DFT (r2SCAN) run on wurtzite ZnO with Li on 16.7% of the cation sites and Al on 16.7% of the cation sites, stress-free, one quasi-random Zn32Li8Al8O48 cell (remark: not checked against measurements) finished: static permittivity perpendicular to c (at fixed strain) = 8.55, static permittivity along c (at fixed strain) = 9.31
DFT (LDA) run on wurtzite GaN with Mg on 12.5% of the cation sites and Hf on 12.5% of the cation sites, stress-free, one quasi-random Ga36Mg6Hf6N48 cell (remark: not checked against measurements) finished: static permittivity perpendicular to c (at fixed strain) = 10.28, static permittivity along c (at fixed strain) = 12.62
r2SCAN+rVV10 run on wurtzite GaN with Zn on 16.7% of the cation sites and Zr on 16.7% of the cation sites, (0001) film at -2% biaxial strain, one quasi-random Ga32Zn8Zr8N48 cell (remark: not checked against measurements) finished: static permittivity perpendicular to c (at fixed strain) = 10.98, static permittivity along c (at fixed strain) = 13.44
DFT (PBEsol) run on wurtzite AlN alloyed with Y at 50% of the cation sites, zero pressure, one Al24Y24N48 SQS finished: static permittivity perpendicular to c (at fixed strain) = 12.00, static permittivity along c (at fixed strain) = 17.28
DFT (LDA) run on wurtzite ZnO with Mg on 33.3% of the cation sites, (0001) film at 0% biaxial strain, one quasi-random Zn32Mg16O48 cell (remark: not checked against measurements) finished: static permittivity perpendicular to c (at fixed strain) = 7.56, static permittivity along c (at fixed strain) = 8.49
DFT (r2SCAN) run on wurtzite Al0.75Sc0.25N with La on 12.5% of the cation sites, stress-free, one quasi-random Al30Sc12La6N48 cell finished: static permittivity perpendicular to c (at fixed strain) = 11.82, static permittivity along c (at fixed strain) = 15.70
r2SCAN+rVV10 run on wz-GaN:Ca,Ti with 8.33% Ca and 8.33% Ti as percentages of all cation sites, zero pressure, one Ga40Ca4Ti4N48 SQS (remark: not checked against measurements) finished: static permittivity perpendicular to c (at fixed strain) = 10.69, static permittivity along c (at fixed strain) = 13.01
r2SCAN+rVV10 run on wurtzite Ga0.75Sc0.25N alloyed with La at 2.08% of the cation sites, zero pressure, one Ga35Sc12LaN48 SQS (remark: not checked against measurements) finished: static permittivity perpendicular to c (at fixed strain) = 10.81, static permittivity along c (at fixed strain) = 13.10
DFT (r2SCAN) run on wurtzite ZnO with Na on 8.33% of the cation sites and Ga on 8.33% of the cation sites, stress-free, one quasi-random Zn40Na4Ga4O48 cell (remark: not checked against measurements) finished: static permittivity perpendicular to c (at fixed strain) = 8.87, static permittivity along c (at fixed strain) = 9.76
DFT (LDA) run on wz-GaN:Ca,Ge with 8.33% Ca and 8.33% Ge as percentages of all cation sites, zero pressure, one Ga40Ca4Ge4N48 SQS (remark: not checked against measurements) finished: static permittivity perpendicular to c (at fixed strain) = 10.29, static permittivity along c (at fixed strain) = 11.34
DFT (r2SCAN) run on wurtzite AlN alloyed with Yb at 16.7% of the cation sites, zero pressure, one Al40Yb8N48 SQS finished: static permittivity perpendicular to c (at fixed strain) = 8.70, static permittivity along c (at fixed strain) = 10.87
r2SCAN+rVV10 run on wz-AlN:Li,Ta with 16.7% Li and 16.7% Ta as percentages of all cation sites, zero pressure, one Al32Li8Ta8N48 SQS finished: static permittivity perpendicular to c (at fixed strain) = 10.29, static permittivity along c (at fixed strain) = 21.54
DFT (LDA) run on wurtzite AlN with La on 8.33% of the cation sites, with the dopants confined to every second basal plane, stress-free, Al44La4N48 cell finished: static permittivity perpendicular to c (at fixed strain) = 9.92, static permittivity along c (at fixed strain) = 11.03
DFT (LDA) run on wurtzite AlN with Mg on 12.5% of the cation sites and Ti on 12.5% of the cation sites, stress-free, one quasi-random Al36Mg6Ti6N48 cell finished: static permittivity perpendicular to c (at fixed strain) = 9.37, static permittivity along c (at fixed strain) = 12.09
DFT (LDA) run on wz-GaN:Be,Ti with 8.33% Be and 8.33% Ti as percentages of all cation sites, zero pressure, one Ga40Be4Ti4N48 SQS (remark: not checked against measurements) finished: static permittivity perpendicular to c (at fixed strain) = 10.65, static permittivity along c (at fixed strain) = 12.50
DFT (r2SCAN) run on wz-GaN containing compensating V_cation (2.08% of cation sites) and V_N (2.08% of N sites), supercell of Ga47N47, σij = 0 for all components finished: static permittivity perpendicular to c (at fixed strain) = 9.82, static permittivity along c (at fixed strain) = 11.02
DFT (r2SCAN) run on wurtzite AlN alloyed with Gd at 8.33% of the cation sites, (0001) growth plane, +2% biaxial strain, disorder represented by a single quasi-random Al44Gd4N48 supercell (remark: not checked against measurements) finished: static permittivity perpendicular to c (at fixed strain) = 8.98, static permittivity along c (at fixed strain) = 10.83
DFT (r2SCAN) run on wurtzite AlN alloyed with Lu at 16.7% of the cation sites, (0001) growth plane, 0% biaxial strain, disorder represented by a single quasi-random Al40Lu8N48 supercell (remark: not checked against measurements) finished: static permittivity perpendicular to c (at fixed strain) = 8.61, static permittivity along c (at fixed strain) = 10.72
DFT (LDA) run on wz-AlN:Mg,Ta with 25% Mg and 12.5% Ta as percentages of all cation sites, (0001) growth plane, +3% biaxial strain, disorder represented by a single quasi-random Al30Mg12Ta6N48 supercell (remark: not checked against measurements) finished: static permittivity perpendicular to c (at fixed strain) = 9.70, static permittivity along c (at fixed strain) = 15.23
DFT (r2SCAN) run on wz-AlN:Mg,V with 25% Mg and 12.5% V as percentages of all cation sites, zero pressure, one Al30Mg12V6N48 SQS (remark: the gap is narrow, which makes responses unsure) finished: static permittivity perpendicular to c (at fixed strain) = 10.08, static permittivity along c (at fixed strain) = 12.80
DFT (r2SCAN) run on wurtzite GaN with Ge on 12.5% of the cation sites and compensating vacancies on 4.17% of the cation sites, stress-free, one quasi-random Ga40Ge6N48 cell (remark: not checked against measurements) finished: static permittivity perpendicular to c (at fixed strain) = 9.82, static permittivity along c (at fixed strain) = 10.85
DFT (LDA) run on wurtzite GaN alloyed with B at 2.08% of the cation sites, zero pressure, one Ga47BN48 SQS (remark: not checked against measurements) finished: static permittivity perpendicular to c (at fixed strain) = 9.76, static permittivity along c (at fixed strain) = 10.73
DFT (LDA) run on wurtzite AlN alloyed with Sc at 8.33% of the cation sites, (0001) growth plane, +3% biaxial strain, disorder represented by a single quasi-random Al44Sc4N48 supercell (remark: not checked against measurements) finished: static permittivity perpendicular to c (at fixed strain) = 9.02, static permittivity along c (at fixed strain) = 11.67
DFT (LDA) run on wurtzite AlN alloyed with La at 16.7% of the cation sites, (0001) growth plane, -1% biaxial strain, disorder represented by a single quasi-random Al40La8N48 supercell (remark: not checked against measurements) finished: static permittivity perpendicular to c (at fixed strain) = 11.62, static permittivity along c (at fixed strain) = 13.59